AsSbSe₂Te (R3m, rhombohedral) / MACE-MPA-0+D3(BJ) (machine-learned potential) (remark: without LO-TO splitting) / ω_max(Γ): 217 1/cm